Task: estimate the HSE06 result for HgAu2TeS (space group P31).
Answer: calculated band-gap energy 2.69 eV

Task: estimate the r2SCAN result for Na3La3SnGe2 (space group Pmc21).
Answer: formation energy from the elements -0.59 eV per atom